First-principles data

Crystal & Space group & System & Functional & Remark & Result & measured \\
\hline
FeCoPd & P3m1, no. 156 & - & GGA-PBEsol & - & density of states within about 0.2 eV of the Fermi level 1.190 states/eV per atom; mean Fermi velocity 2.422 10⁵ m/s; spin polarisation near the Fermi level -71.30 %; largest spin moment on one atom 2.694 μB & - \\
BaLaCo2O6 & P4/mmm & +2% biaxial strain in the (001) plane & GGA-PBEsol & - & density of states within about 0.2 eV of the Fermi level 0.734 states/eV per atom; spin polarisation near the Fermi level -74.02 %; energy relative to the unstrained cell 6.369 meV/atom; mean in-plane stress, positive in tension 4.975 GPa & - \\
WMoNi₂ & Pmm2, no. 25 & (100) in-plane biaxial strain of +1.6%, no out-of-plane cell relaxation & GGA-PBEsol & - & density of states within about 0.2 eV of the Fermi level 0.870 states/eV per atom; energy relative to the unstrained cell 11.92 meV/atom; mean in-plane stress, positive in tension 9.303 GPa & - \\
Cu₃GeO₄ & Cm, no. 8 & pressure: 3 GPa & rev-vdW-DF2 & - & density of states within about 0.2 eV of the Fermi level 0.597 states/eV per atom & - \\
AuAg3Sn4 & P2/m & - & PW91 & - & density of states within about 0.2 eV of the Fermi level 0.382 states/eV per atom & - \\
NbSiC₂ & R3m, no. 160 & - & WC & - & density of states within about 0.2 eV of the Fermi level 0.462 states/eV per atom; mean Fermi velocity 3.381 10⁵ m/s & - \\
PdIr & R-3m, no. 166 & - & r²SCAN & - & density of states within about 0.2 eV of the Fermi level 1.202 states/eV per atom; mean Fermi velocity 4.123 10⁵ m/s & - \\
Pt₂BeGe & Fm-3m, no. 225 & - & optB88-vdW & - & density of states within about 0.2 eV of the Fermi level 0.540 states/eV per atom; mean Fermi velocity 5.881 10⁵ m/s & - \\
Pt₂GeSi & P2₁/m, no. 11 & - & GGA-PBE & - & density of states within about 0.2 eV of the Fermi level 0.264 states/eV per atom & - \\
CaTi2S4 & P2/m & - & LDA & - & density of states within about 0.2 eV of the Fermi level 0.629 states/eV per atom & - \\
MoVN2 & Pmm2 & - & WC & - & density of states within about 0.2 eV of the Fermi level 0.473 states/eV per atom; mean Fermi velocity 3.790 10⁵ m/s & - \\
delta-tungsten mononitride & P-6m2, no. 187 & - & LDA & - & density of states within about 0.2 eV of the Fermi level 0.485 states/eV per atom; mean Fermi velocity 7.351 10⁵ m/s; shear modulus (Hill average) 189.6 GPa; Young's modulus (Hill average) 495.1 GPa; elastic constant C11 711.7 GPa; elastic constant C12 214.2 GPa & WN (phase not stated): Young's modulus = 390 GPa (single crystal) \\
HfTi₃Si₄ & Pm, no. 6 & - & TPSS & - & density of states within about 0.2 eV of the Fermi level 0.294 states/eV per atom & - \\
Ge2Ga2Te5 & R3m & - & LDA & - & density of states within about 0.2 eV of the Fermi level 0.284 states/eV per atom & - \\
TiTaRu₂ & P4/mmm, no. 123 & (001) in-plane biaxial strain of +1%, no out-of-plane cell relaxation & GGA-PBE & doubtful: the average over energy may be far from the value at the Fermi level itself, and can even change the other way & density of states within about 0.2 eV of the Fermi level 0.846 states/eV per atom & - \\
Mo₃WTe₈ & - & two-dimensional crystal & r²SCAN & - & density of states within about 0.2 eV of the Fermi level 0.154 states/eV per atom & - \\
TiTa₂NbC₄ & Cmmm, no. 65 & +2.25% shear, axes [100] and [001] & GGA-PBE & - & density of states within about 0.2 eV of the Fermi level 0.339 states/eV per atom & - \\
Nb₄CN₃ & Cmmm, no. 65 & using the Hf₄CN₃ cell parameters & LDA & - & density of states within about 0.2 eV of the Fermi level 0.451 states/eV per atom & - \\
Co₂PtNiSi₄ & Pm, no. 6 & [010] axis strained uniaxially by -1.2% & r²SCAN & - & density of states within about 0.2 eV of the Fermi level 0.242 states/eV per atom; energy relative to the unstrained cell 0.910 meV/atom; uniaxial stress, positive in tension -1.359 GPa & - \\
BiRuO₃ & R3c, no. 161 & - & PW91 & - & density of states within about 0.2 eV of the Fermi level 0.623 states/eV per atom & - \\
BiAlO₃ & Pmm2, no. 25 & - & GGA-PBEsol & doubtful & density of states within about 0.2 eV of the Fermi level 0.103 states/eV per atom & - \\
Sr₂RuSnO₆ & I4/m, no. 87 & pressure: 2.5 GPa & GGA-PBE & - & density of states within about 0.2 eV of the Fermi level 0.499 states/eV per atom; spin polarisation near the Fermi level -99.91 %; largest spin moment on one atom 1.399 μB & - \\
Mg₇Hf & Fm-3m, no. 225 & - & WC & - & density of states within about 0.2 eV of the Fermi level 0.899 states/eV per atom & - \\
Fe₅Co₂PdNi₂ & P4/mmm, no. 123 & pressure: 6 GPa & GGA-PBE & - & density of states within about 0.2 eV of the Fermi level 1.129 states/eV per atom; spin polarisation near the Fermi level -74.75 %; largest spin moment on one atom 2.846 μB & - \\
L12 YPt₃ & - & - & LDA & doubtful & density of states within about 0.2 eV of the Fermi level 0.646 states/eV per atom; mean Fermi velocity 4.247 10⁵ m/s & - \\
Co₃LaB & Pm-3m, no. 221 & - & r²SCAN & - & density of states within about 0.2 eV of the Fermi level 0.484 states/eV per atom; spin polarisation near the Fermi level -74.93 %; largest spin moment on one atom 0.411 μB & - \\
SrZn₂Ge₂ & I4/mmm, no. 139 & pressure: 1.5 GPa & GGA-PBEsol & - & density of states within about 0.2 eV of the Fermi level 0.232 states/eV per atom & - \\
WC-type VN & P-6m2 & - & TPSS & doubtful & density of states within about 0.2 eV of the Fermi level 0.133 states/eV per atom & - \\
TiPt₂IrSi₄ & Pm, no. 6 & - & r2SCAN+rVV10 & doubtful & density of states within about 0.2 eV of the Fermi level 0.272 states/eV per atom & - \\
TaRuN₂ & P-6m2, no. 187 & - & LDA & - & density of states within about 0.2 eV of the Fermi level 0.884 states/eV per atom; mean Fermi velocity 2.606 10⁵ m/s & - \\
AlIn₃Sb₂N₂ & Cmm2, no. 35 & pressure: 3 GPa & LDA & - & density of states within about 0.2 eV of the Fermi level 0.245 states/eV per atom & - \\
Zr₂AlN & P6₃/mmc, no. 194 & - & GGA-PBEsol & - & density of states within about 0.2 eV of the Fermi level 0.380 states/eV per atom & - \\